First-principles data

Crystal; Symmetry; System; Method; Average surface energy [J/m²]; Mean direction-averaged surface stress (tensile positive) [N/m]
Cr₅Ge₃(101) surface; I4/mcm; Cr-terminated, with Ge beneath; r2SCAN; 1.06; 1.0